Computed values

Formula; Symmetry; Case; Theory; Remark; Result
polar orthorhombic (Pca21) HfO2 with La on 3.12% of the cation sites and Ta on 3.12% of the cation sites; -; stress-free, one quasi-random Hf30LaTaO64 cell, uniform polarization reversal with oxygen crossing the cation planes, through Pbcm; PBEsol; not checked against measurements; "activation barrier for ferroelectric switching 160.8 meV per formula unit; energy of the switched state relative to the initial state, with the dopant sites unchanged 0.2 meV per formula unit; spontaneous polarization Ps (half the switched charge along c) 68.0 μC/cm2"
scission of surface-bound CHCHCCHC into surface-bound CHCCHC and CH on Co(0001); -; -; RPBE//rev-vdW-DF2; not checked against measurements; reaction energy with each species adsorbed separately 0.17 eV
rutile tin(IV) oxide; -; Mgᵢ, in the lowest form on its migration path; HSE06; not checked against measurements; "V_rel (q = +2, EF = VBM) 8.3 Å^3; V_rel (q = +2, EF = CBM) 26.0 Å^3"
the gas-phase abstraction Pt(MeCp)(CH3)3 + Cl → Pt(cyclo[C(CH2)CHCHCHCH])(CH3)3 + HCl; -; -; ωB97M-V//ωB97X-D3(BJ); this method missed its lab check on transition metals' reaction enthalpies; "ΔHr(T = 298 K) -44.2 kJ mol⁻¹; reaction Gibbs free energy (T = 100 °C, p = 1 bar) -51.3 kJ mol⁻¹; reaction Gibbs free energy (T = 200 °C, p = 1 bar) -53.9 kJ mol⁻¹; reaction Gibbs free energy (T = 300 °C, p = 1 bar) -56.7 kJ mol⁻¹; reaction Gibbs free energy (T = 400 °C, p = 1 bar) -59.6 kJ mol⁻¹"
zinc-blende SiGe; F-43m; P_{Ge}-Hᵢ, an ordered alloy, charge 0, C3v symmetry, local vibrational mode: the highest of 4, mainly a stretch of Si-H; PBEsol at r2SCAN's lattice; -; harmonic mode frequency ω (64-site supercell, Brillouin zone sampled at one point) 1646 cm⁻¹
SiFI* -> SiF* + I* on PtSi(011) with Si termination, in the b < a < c setting; -; -; rev-vdW-DF2; this method missed its lab check; forward activation barrier from the adsorbed reactant 0.06 eV
gas-phase dissociative ionization e⁻ + ZrF4(PMe3) → ZrF4⁺ + PMe3 + 2 e⁻; -; -; r2SCAN-D4//ωB97X-D3(BJ); not checked against measurements; minimum energy thermochemically required for the reaction at 0 K 14.32 eV
gas-phase dissociative ionization e⁻ + P(tBu)Cl2 → P(tBu)Cl⁺ + Cl + 2 e⁻; -; -; ωB97M-V//ωB97X-D3(BJ); not checked against measurements; minimum energy thermochemically required for the reaction at 0 K 11.22 eV
B-ditantalum pentoxide; C2/c; La_{Ta}; DD-RSH-CAM; less sure for a partly filled d or f shell; "(+2/0) defect level above the top of the valence band 1.92 eV; (+2/0) defect level below the bottom of the conduction band 3.74 eV; (0/-2) defect level above the top of the valence band 2.34 eV; (0/-2) defect level below the bottom of the conduction band 3.31 eV"
the reaction B2* → 2 B* on Si-terminated tetragonal MoSi2(112); -; -; harmonic transition-state theory on r2SCAN+rVV10//rev-vdW-DF2; "the same calculation in rev-vdW-DF2 missed its lab check on barriers; the surface itself rearranges; the barrier may be far too high, as the path may not begin at the reactant's lowest pose; only an estimate, as no saddle converged"; "log10 of the rate constant of the forward reaction in s⁻¹ at 200 °C 1.4; log10 of the rate constant of the forward reaction in s⁻¹ at 300 °C 3.5; log10 of the rate constant of the forward reaction in s⁻¹ at 400 °C 5.0"
gas-phase reaction MgMe2 → MgMe + Me; -; -; a collision-limit estimate on ωB97M(2)//PBE0-D3(BJ); not checked against measurements; "upper limit of log10 k∞ (k∞ in s⁻¹) at 200 °C -12.2; upper limit of log10 k∞ (k∞ in s⁻¹) at 300 °C -7.1; upper limit of log10 k∞ (k∞ in s⁻¹) at 400 °C -3.5"
lithium magnesium palladium antimonide (LiMgPdSb); F-43m; r2SCAN structure; LAK + Boltzmann transport with a constant mean free path; "the same calculation in r2SCAN missed its lab check; the lattice has imaginary phonons at 295 K in one or more functionals"; initial slope dρ_H/dB of the ordinary Hall resistivity at 295 K (negative if electron-like) 6.35 ×10⁻¹⁰ m³/C